ZrO$_2$:(Sc,Nb) in the polar Pca2₁ phase, on 3.12% and 3.12% of cation sites respectively, at zero stress, single quasirandom Zr$_{30}$ScNbO$_{64}$ supercell without domain walls, tensor axes: 1 long axis, 3 along P (P = 0 in fluorite) by r2SCAN (remark: not checked against measurements) -> piezoelectric charge constant d33 -1.8 pm/V, piezoelectric charge constant d31 -4.6 pm/V, piezoelectric charge constant d32 -3.0 pm/V, piezoelectric charge constant d15 -4.2 pm/V, piezoelectric charge constant d24 8.8 pm/V, effective piezoelectric coefficient d33,f of a clamped film along c -3.99 pm/V